Simulation summary

G0W0@ωB97X-D3(BJ)//ωB97X-D3(BJ) run on gaseous Mn(iPr-amd)2, name: bis(N,N'-diisopropylacetamidinato)manganese (remark: not checked against measurements) finished: binding energy of occupied level 31, counted from the highest, with levels of like energy grouped = 18.5 eV, binding energy of occupied level 32, counted from the highest, with levels of like energy grouped = 19.8 eV, binding energy of occupied level 33, counted from the highest, with levels of like energy grouped = 22.0 eV, binding energy of occupied level 34, counted from the highest, with levels of like energy grouped = 23.1 eV, binding energy of occupied level 35, counted from the highest, with levels of like energy grouped = 23.1 eV, binding energy of occupied level 36, counted from the highest, with levels of like energy grouped = 24.6 eV
r2SCAN meta-GGA run on zinc-blende InP [F-43m], S on P's site next to a vacancy of In, in its lowest form at each charge (remark: the spin is unsure) finished: trap level Et − Ev (0/-) = 0.23 eV, rate of change with pressure of ET − EV for the (0/-1) level = -15 meV/GPa, pressure coefficient of the (0/-1) transition level relative to the conduction band, as depth below the CBM = 101 meV/GPa
r2SCAN meta-GGA run on hafnium zirconate (HfZrO4) [Pc, #7], pair made of hafnium-site strontium and an oxygen-site vacancy, polar orthorhombic phase, Hf and Zr in alternate (001) planes, charge 0, on the O site with 2 Hf at 2.04 to 2.13 Å and 1 Zr at 2.17 Å (remark: such values missed their lab check) finished: defect-induced change in the 1s binding energy of one oxygen atom 2.4 Å from the center of the defect (initial-state model, relative to the perfect crystal) = -0.41 eV, defect-induced change in the 1s binding energy of one oxygen atom 2.5 Å from the center of the defect (initial-state model, relative to the perfect crystal) = 0.31 eV, defect-induced change in the 1s binding energy of one oxygen atom 2.6 Å from the center of the defect (initial-state model, relative to the perfect crystal) = -0.30 eV, defect-induced change in the 1s binding energy of one oxygen atom 2.7 Å from the center of the defect (initial-state model, relative to the perfect crystal) = -0.44 eV, initial-state O 1s BE shift vs. pristine bulk (one atom at 2.9 Å from the defect center, lower-valued of 2 distinct environments there) = -0.43 eV, initial-state ΔEB(O 1s) w.r.t. perfect crystal (one atom at r = 2.9 Å from defect center, higher-valued of 2 site types at this r) = 0.21 eV
r2SCAN meta-GGA run on an O vacancy near the interface of amorphous Y2O3 on amorphous SiO2, 4.3 Å into the amorphous Y2O3 from interface 1, at a site bonded to 3 Y (remark: one site in one model; the glass itself may hold the carrier; the same calculation in HSE06 missed its lab check) finished: E(+1/0) − EV, with EV of amorphous Y2O3 = 3.64 eV